Simulation summary

compound, symmetry, theory, computed band gap [eV]
Co4Ni, #166, r2SCAN, 0.00